monoclinic HfO2, silver substituting for hafnium, charge -2, spin 1/2, about C1 symmetry, nucleus: O with 2 Hf at 1.97 to 2.07 Å and 1 Ag at 2.07 Å, 2.07 Å from the atom with the most spin / PBEsol on HSE06 geometries / isotropic ¹⁷O HFCC: -46.5 MHz / anisotropic ¹⁷O hyperfine coupling constant b (A∥ = a + 2b): -17.4 MHz / oxygen-17 quadrupole coupling constant (QCC): -3.09 MHz / N↑ − N↓ in the atom's Voronoi cell: 0.110 electrons